Calculated properties

| formula | space group | case | theory | calculated bowing parameter b of the energy gap [eV] |
|---|---|---|---|---|
| Mg0.875Cd0.125GeAs2 | I-42d, #122 | random solid solution | DFT-HSE06 | 0.18 |
| Bi2Te2.667Se0.333 | R-3m | random alloy | DFT-HSE06 | 0.57 |
| Cu2ZnGeS3Se | I-42m | random alloy | DFT-HSE06 | 0.14 |